Compound	Case	Method	Remark	Shortest adsorbate-surface Ru-Ru bond length [Å]	Nearest surface Ru distance from adsorbate H [Å]	Nearest surface Ru distance from adsorbate C [Å]	Largest Ru-C bond length inside the adsorbate [Å]	Longest carbon-carbon bond length in the adsorbate [Å]	Internal C-H bond length of the adsorbate [Å]
Ru(CH2CHCHCH2)(PhEt) adsorbed on Ru(0001) precovered with 7.5 O per nm²	1.59 nm² cell, PhEt: ethylbenzene	rev-vdW-DF2	an adsorbate's ring lies on the surface, and has nearly left its metal; an adsorbed state may be short-lived	2.49	1.92	2.19	2.21	1.54	1.15